Computed values

We ran DFT (PBEsol) on Ge1 Ni1 Si2 Ti2 (space group C2, No. 5) (remark: doubtful: the cell and its end members may not have kept one structure) and found that its mixing energy relative to Ti₂GeSi₃ and Ti₂GeNi₃ in the C2 structure is 136.9 meV/atom.